First-principles data

Formula & Symmetry & Functional & Result & measured \\
\hline
rock-salt TiC & Fm-3m, no. 225 & optB88-vdW & bulk modulus B 254 GPa & bulk modulus = 242 GPa (rock-salt) \\
wurtzite ZnSe & P63mc & PET-OMAD-S (machine-learned potential) & C44 24.68 GPa; Voigt-Reuss-Hill Poisson ratio ν_VRH 0.303; longitudinal sound velocity vl (polycrystalline) 4.383 km s⁻¹; S-wave velocity of the polycrystalline material 2.328 km s⁻¹; Debye temperature (elastic) 274.9 K & ZnSe (F-43m): longitudinal speed of sound = 4.37 km/s, transverse speed of sound = 2.46 km/s, Debye temperature = 270 K (calorimetric, T to 0 limit, from fit to heat capacity data); ZnSe (zinc blende, F-43m): Poisson's ratio = 0.28 \\